Simulation summary

When Zn-Si co-doped h-BN-like AlN (8.33% Zn, 8.33% Si of cation sites), constrained to be planar (clamped to the wurtzite phase's (0001) plane at -2% biaxial strain, one quasi-random Al40Zn4Si4N48 cell) is calculated with PBEsol (remark: not checked against measurements), the ΔE relative to the wurtzite film is 569.4 meV per formula unit.
When AlN, layered hexagonal, buckling suppressed by constraint, Sc dopant on 41.7% of cation sites (clamped to the wurtzite phase's (0001) plane at +3% biaxial strain, one quasi-random Al28Sc20N48 cell) is calculated with PBEsol (remark: not checked against measurements), the ΔE relative to the wurtzite film is 3.7 meV per formula unit.
We ran HSE06 on r2SCAN+rVV10 geometries on GaN, layered hexagonal, buckling suppressed by constraint, Lu dopant on 8.33% of cation sites (clamped to the wurtzite phase's (0001) plane at +2% biaxial strain, one quasi-random Ga44Lu4N48 cell) (remark: not checked against measurements) and found that its ΔE relative to the wurtzite film is 427.7 meV per formula unit.
When AlN, layered hexagonal, buckling suppressed by constraint, Sc dopant on 8.33% of cation sites (clamped to the wurtzite phase's (0001) plane at +1% biaxial strain, one quasi-random Al44Sc4N48 cell) is calculated with r2SCAN+rVV10 (remark: not checked against measurements), the ΔE relative to the wurtzite film is 304.0 meV per formula unit.
We ran HSE06 on r2SCAN+rVV10 geometries on Al0.67Sc0.33N, layered hexagonal, buckling suppressed by constraint, B dopant on 8.33% of cation sites (clamped to the wurtzite phase's (0001) plane at -1% biaxial strain, one quasi-random Al28Sc16B4N48 cell) (remark: not checked against measurements) and found that its ΔE relative to the wurtzite film is 226.9 meV per formula unit.
We ran PBEsol on layered hexagonal (held flat) Al0.67Sc0.33N with Ga on 8.33% of the cation sites (clamped to the wurtzite phase's (0001) plane at -3% biaxial strain, one quasi-random Al28Sc16Ga4N48 cell) (remark: not checked against measurements) and found that its ΔE relative to the wurtzite film is 434.5 meV per formula unit.
We ran HSE06 on r2SCAN+rVV10 geometries on Al0.75Sc0.25N, layered hexagonal, buckling suppressed by constraint, B dopant on 8.33% of cation sites (clamped to the wurtzite phase's (0001) plane at +2% biaxial strain, one quasi-random Al32Sc12B4N48 cell) (remark: not checked against measurements) and found that its ΔE relative to the wurtzite film is 145.1 meV per formula unit.
We ran r2SCAN on layered hexagonal (held flat) Al0.75Sc0.25N with Ga on 8.33% of the cation sites (clamped to the wurtzite phase's (0001) plane at -1% biaxial strain, one quasi-random Al32Sc12Ga4N48 cell) (remark: not checked against measurements) and found that its ΔE relative to the wurtzite film is 388.5 meV per formula unit.
We ran HSE06 on r2SCAN+rVV10 geometries on GaN, layered hexagonal, buckling suppressed by constraint, Sc dopant on 41.7% of cation sites (clamped to the wurtzite phase's (0001) plane at -1% biaxial strain, one quasi-random Ga28Sc20N48 cell) (remark: not checked against measurements) and found that its ΔE relative to the wurtzite film is 329.0 meV per formula unit.
When AlN, layered hexagonal, buckling suppressed by constraint, B dopant on 4.17% of cation sites (clamped to the wurtzite phase's (0001) plane at -1% biaxial strain, one quasi-random Al46B2N48 cell) is calculated with PBEsol (remark: not checked against measurements), the ΔE relative to the wurtzite film is 465.2 meV per formula unit.
We ran PBEsol on layered hexagonal (held flat) Al0.75Sc0.25N with La on 16.7% of the cation sites (clamped to the wurtzite phase's (0001) plane at 0% biaxial strain, one quasi-random Al28Sc12La8N48 cell) (remark: not checked against measurements) and found that its ΔE relative to the wurtzite film is 271.1 meV per formula unit.
When layered hexagonal (held flat) AlN with Gd on 16.7% of the cation sites (clamped to the wurtzite phase's (0001) plane at 0% biaxial strain, one quasi-random Al40Gd8N48 cell) is calculated with r2SCAN (remark: not checked against measurements), the ΔE relative to the wurtzite film is 430.1 meV per formula unit.